According to r²SCAN+rVV10, a cluster of 6 Mo atoms on adsorbate-free Si(100) in the p(2×2) buckled-dimer reconstruction (most stable configuration found, no reaction with the surface) (remark: this method missed its lab check; may include a change of the surface itself; an atom lies within the surface; the intact adatom is only metastable; rests on an intact structure that is metastable against reacting with the surface; the heaped form may be barely stable, or a saddle) has an average adatom–adatom binding energy per atom of the cluster, isolated-adatom reference (positive = attractive) of 0.63 eV.
According to r2SCAN, a Zn atom (bonded to 4 O; to 5 O without the defect; 3.99 Å from the defect) at an O vacancy holding two H (charge +2; as one H on metal and a hydroxyl; the missing O was bonded to 1 Ga and 3 Zn; nearest metals Zn at 1.9 Å, Zn at 2.0 Å, Zn at 2.3 Å, Ga at 3.1 Å and Zn at 3.4 Å) in amorphous mixed oxide of indium, gallium and zinc in the atomic proportions 2:1:3 (remark: not checked against measurements; a learned potential made the glass; without the cell's charged background, about 0.2 eV higher per unit of positive charge; with the core hole its sign may differ) has an initial-state ΔBE(Zn 1s) vs. the Zn mean in the defect-free film of 0.10 eV and a Zn 1s BE shift (initial state only, same atom, defective minus pristine) of 0.38 eV.
At the HSE06 level, nitrogen vacancy near the Si3N4/GaN(1-100) interface (0.5 Å into GaN from interface 2, local environment 3 Ga + 1 Si) (remark: one site in one model; one charge is only metastable; this method missed its lab check) shows a vertical trap level above EV of GaN, charge state -3 → -2 of 3.41 eV, a relaxation energy after the vertical transition from charge -3 to -2 of 0.66 eV and a mass-weighted displacement ΔQ between charge states -2 and -3 of 2.0 amu^½ Å.
At the r²SCAN with semicore states level, an O atom (bonded to 1 In, 1 Ga and 2 Zn at 1.87 to 2.15 Å) in amorphous mixed oxide of indium, gallium and zinc in the atomic proportions 5:1:6 (sample 5, generated by quenching, no defect introduced) (remark: such values missed their lab check; a learned potential made the glass) shows a ¹⁷O quadrupole coupling C_Q (eQV_zz/h) of 1.70 MHz.
At the PBEsol (partly with r²SCAN force constants) + T-matrix and Boltzmann transport level, Ta at the Ga position in rhombohedral ZnInGaO4 (R3m) (ordered approximant, net defect charge +2 e, 1×10²⁶ defects/m³, e-ph scattering omitted) (remark: the same calculation in r2SCAN missed its lab check on dopants that give free carriers; the defect's scattering is probably a little low; the real, disordered material conducts heat much less well) shows an average inverse relaxation time for phonon-defect scattering at 2 THz of 19 ns⁻¹.
According to r2SCAN, an O atom (bonded to 2 Ga and 1 Zn; 2.99 Å from the defect) at an O vacancy holding one H (charge +1; as H on metal; the missing O was bonded to 2 Ga and 1 Zn; nearest metals Ga at 1.6 Å, Zn at 1.9 Å, Ga at 2.1 Å, Zn at 3.4 Å and Zn at 3.7 Å) in amorphous Ga-Zn oxide (Ga:Zn = 2:1) (remark: such values missed their lab check; a learned potential made the glass) has a ¹⁷O quadrupole coupling C_Q (eQV_zz/h) of 5.45 MHz and an electric field gradient asymmetry parameter of 0.28.
At the RPBE level, a single Au adatom on Rh(111) under 3% of biaxial tension (remark: not checked against measurements) shows an activation energy for adatom hopping along the easiest direction of 0.115 eV.
At the PBEsol on r²SCAN+rVV10 geometries level, (La, V) co-doped rutile TiO2 with 1 La and 1 V on Ti sites in 16 formula units (lowest in energy of the arrangements tried, relaxed to σij = 0, P1 space group, indexed on the ideal rutile cell with a ≤ b) (remark: this method missed its lab check; the rutile cell is partly reconstructed; the rutile cell can't hold a distortion that may lower it) shows an optical dielectric constant along the a axis of 6.82, an ε∞ along b of 6.84 and a cc component of the high-frequency dielectric tensor ε∞ of 8.12.
At the LDA level, wz-ZnO:Na,Al with 25% Na and 25% Al as percentages of all cation sites (cell and ions relaxed to zero stress, one Zn24Na12Al12O48 SQS cell, single ferroelectric domain) (remark: the same calculation in r2SCAN+rVV10 missed its lab check) shows a d33 of 16.6 pm/V, a d31 of -7.4 pm/V, a d15 of -11.7 pm/V and an effective piezoelectric coefficient d33,f of a clamped film along c of 8.47 pm/V.
At the r2SCAN level, interstitial O near the interface of amorphous ZrO2 on amorphous SiO2 (0.6 Å into the amorphous ZrO2 from interface 1, bonded to 2 O at charge +2, bonded to 2 Si + 1 Zr at charge -2, Fermi level at the VBM of amorphous ZrO2, against O2 molecules) (remark: one site in one model; its depth differs with its charge; not checked against measurements) shows a formation energy (q = +2) of 0.72 eV.
At the r²SCAN ΔSCF level, a Ga atom (neighbours O at 1.89, 1.96, 2.00 and 2.01 Å; H at 1.63 Å; nearest metal Ga at 2.96 Å; 1.63 Å from the defect) at interstitial H (charge -1; as H on metal; nearest metals Ga at 1.6 Å, Ga at 1.8 Å, Ga at 2.9 Å, Ga at 3.1 Å and In at 3.2 Å) in amorphous In-Ga mixed oxide with a molar In-to-Ga ratio of 1:2 (remark: not checked against measurements; a learned potential made the glass; usually not the lowest form at this charge; includes a lasting rearrangement of the glass; without the cell's charged background, about 0.2 eV higher per unit of positive charge) shows a Ga 2p core-level binding energy shift relative to the Ga average in the defect-free film of -0.20 eV.
According to HSE06 on r²SCAN+rVV10 geometries, Cl-doped 2H-WS2 (P63/mmc, 6.25% of S sites substituted, 2.3×10²¹ cm⁻³) (bulk, supercell with neutral dopants, fixed undoped r2SCAN+rVV10 lattice, Wyckoff site symmetry 3m, spin-orbit coupling omitted) (remark: this method missed its lab check; another form is close in energy, and other methods may prefer it) has a rigid-band electron optical effective mass of the undoped host at equal carrier density of 0.595 mₑ and an unscreened plasma frequency ħω_p (rigid-band model of the undoped host, same electron density) of 2.31 eV.
According to RPBE//rev-vdW-DF2, the reaction Mo((CH3)3CN)2Cl2* → Mo(CH3C(CH2)(CH3)N)((CH3)3CN)Cl2* + H* on Mo(110) precovered with 14.3 Zn per nm² (slab cell with a surface area of 1.75 nm²) has an apparent activation barrier, referenced to the gas-phase reactant of 2.79 eV.
According to ωB97M-V with measured sublimation enthalpies and rev-vdW-DF2's formation energy of the solid, the reaction Ti(C6H6)2(g) + SiH3CH3(g) → TiSi(s) + 19/9 C6H6(g) + 2 H2(g) + 1/3 CH4(g) (remark: this method missed its lab check) has a ΔH_rxn(298 K) of -2.06 eV.
At the HISS level, B on Be's site in wurtzite BeO (P63mc) (net spin 0 μB at charge -3 and 1 μB at charge -4, in a metastable form at charge -3) (remark: the same atoms are lower as another defect; an unsure charge correction; such values missed their lab check) shows a vertical defect-to-conduction-band transition energy, initial charge -4 of 3.46 eV and a vertical luminescence energy for valence-band hole capture, initial defect charge -4 of 7.38 eV.
According to r²SCAN+rVV10, the reaction Si-CH3 + H2S → Si-SH + CH4 of one molecule with one Si-CH3 bond in organosilicate glass (SiCOH) with one methyl group to each Si (modelled as Si22C22O33H66) (at the bond with the lowest transition state found) (remark: barely checked against measurements; the glass is a bond-switching model; probably about 0.2 eV too low, to judge by coupled cluster on molecules) has an activation energy relative to the molecule's lowest-energy state next to the bond of 2.18 eV.
At the r2SCAN level, an O atom (neighbours Zn at 1.89 Å (which has 3 O), Zn at 1.95 Å (4 O), Zn at 1.99 Å (4 O), Zn at 2.19 Å (4 O); 2.89 Å from the defect) at an O vacancy with one H 2.2 Å away (charge 0; as H on metal; the missing O was bonded to 4 Zn; the metals nearest to the vacant site are Zn at 1.5 Å, Zn at 2.3 Å, Zn at 2.9 Å, Zn at 3.1 Å and Zn at 3.2 Å) in amorphous mixed oxide of indium, gallium and zinc in the atomic proportions 1:1:4 (remark: not checked against measurements; a learned potential made the glass; it may ionize in a larger cell; this form is never the stable one in HSE06) shows a ¹⁷O Fermi contact term of -46.3 MHz, a ¹⁷O hyperfine coupling Axx (smallest-magnitude principal value) of -38.0 MHz, a ¹⁷O hyperfine principal value (intermediate in magnitude) of -38.7 MHz and a ¹⁷O hyperfine coupling Azz (largest-magnitude principal value) of -62.1 MHz.
According to PBEsol ΔSCF on r²SCAN+rVV10 geometries, a Cl atom (in Cl3Ti; bonded to Ti, and to Ga of the surface; one of 2 alike) of the adsorbed product of the step TiCl4 → TiCl3* + Cl* on adsorbate-free β-Ga2O3(010) (adsorbed at an areal density of 0.73/nm²) (remark: its lab check passed, but had no case like this; the surface is metastable, as it has a lower form; the product may have lower forms) has a binding energy Eb of the chlorine 2p3/2 level with respect to the vacuum level of the surface without adsorbates (calibrated to one measured line) of 205.14 eV.
According to r²SCAN on r²SCAN+rVV10 geometries, an O atom (in HO3; bonded to O, and to Ge of the surface) of reacted O3 (turned into HO3 (with H from the slab, on Ge)) on Ge(100)-(2×1):H with H–Ge–Ge–H dimers (adsorbed at an areal density of 0.78/nm²) (remark: other products may be lower) has an initial-state Bader charge of O (no core hole) of -0.58 e.
According to CCSD(T)//ωB97X-D3(BJ), the protolytic elimination of HF from TiFI3 + HI to form TiI4 in the gas phase (remark: the same calculation in ωB97M-V missed its lab check on activation energies; its basis overbinds saddles with such heavy atoms, so the barrier is probably too low) has a 298 K activation enthalpy for the singlet channel measured from the separated-reactant asymptote of 60.8 kJ/mol.
At the DD-RSH-CAM level, an Au interstitial defect in cubic ordered Ga0.75Al0.25P (P-43m) (ordered alloy) (remark: a lower state may be missing; spin-orbit coupling matters here, and is left out; less sure for a partly filled d or f shell; this method missed its lab check) shows an ε(1+/1−) − Ev of 1.67 eV and an Ec − ε(1+/1−) of 0.71 eV.
At the r2SCAN level, monoclinic HfO2 (P21/c) alloyed with Sr and Nb at 3.12% and 6.25% of the metal sites, respectively (fully relaxed Hf29Nb2SrO64 supercell, one special quasi-random structure) (remark: not checked against measurements) shows a minimum pseudocubic lattice parameter of 5.122 Å, an intermediate pseudocubic lattice parameter of 5.192 Å and a longest cell edge in the pseudocubic setting of 5.299 Å.
At the LAK on r²SCAN geometries level, an O atom (bonded to 1 Ga and 3 Zn; 2.62 Å from the defect) at an O vacancy holding one H (charge +1; as H on metal; the missing O was bonded to 1 Ga and 3 Zn; nearest metals Zn at 1.7 Å, Zn at 2.0 Å, Ga at 2.1 Å, Zn at 2.9 Å and Ga at 3.4 Å) in amorphous Ga-Zn mixed oxide with a molar Ga-to-Zn ratio of 1:1 (remark: such values missed their lab check; a learned potential made the glass; the sign means little, as η is near 1) shows a ¹⁷O quadrupole coupling C_Q (eQV_zz/h) of -2.31 MHz.
At the r2SCAN level, an O atom (bonded to 4 Zn; 3.25 Å from the defect) at an O vacancy (charge 0; the missing O was bonded to 4 Zn; nearest metals Zn at 1.7 Å, Zn at 1.8 Å, Zn at 2.0 Å, Zn at 3.1 Å and Zn at 3.3 Å) in amorphous Ga-Zn mixed oxide with a molar Ga-to-Zn ratio of 1:2 (remark: such values missed their lab check; a learned potential made the glass) shows a ¹⁷O quadrupole coupling C_Q (eQV_zz/h) of -1.42 MHz and an electric field gradient asymmetry parameter of 0.79.